DFT results

PBE+D3(BJ) run on WSSe (space group P-6m2) finished: density = 8.801 g/cm³, mean distance to the nearest neighbour = 2.472 Å, lattice constant a = 3.212 Å, lattice constant c = 12.45 Å, mean distance from the W site to its 6 nearest neighbours = 2.472 Å